Simulation summary

According to PBE+D3(BJ), Bi2Sb4Te5Se (P3m1) has a ΔH_mix relative to Bi₆Te₅Se (P3m1) and Sb₆Te₅Se (P3m1) of 8.079 meV atom⁻¹.
At the LDA level, Bi5SbTe5Se (P3m1) shows a ΔH_mix relative to Bi₆Te₅Se (P3m1) and Sb₆Te₅Se (P3m1) of 5.147 meV atom⁻¹.